Calculated properties

O at the Σ5 (310)[001] symmetric tilt grain boundary in fcc Al, interstitial, 0.99 solute atoms per nm² | PBEsol + Landauer transport (remark: the same calculation in r2SCAN missed its lab check on pure metals' clean boundaries; may not be converged) | Δγ$_{GB}$ (specific resistance change from the clean GB): 0.063 fΩ m² | ASR (area-specific resistance): 0.381 fΩ m² | ⟨R⟩, average electron reflection probability: 36.6 % | Landauer conductance per unit area: 0.9606 ×10¹⁵ S/m²